crystal; case; functional; remark; smallest distance between an silicon atom and any tungsten atom [angstrom]; nearest-neighbor Si-Si distance (shortest) [angstrom]; QTAIM (Bader) atomic charge of the Si solute [e]; increase in normal expansion over the pure, solute-free grain boundary [angstrom]
Si at the Σ13(431)[-111] symmetric tilt GB in bcc W; substitutional solute on the W site, 3.91 atoms nm⁻²; DFT (r2SCAN); the solute changed the boundary's structure; 2.47; 2.74; -0.53; -0.19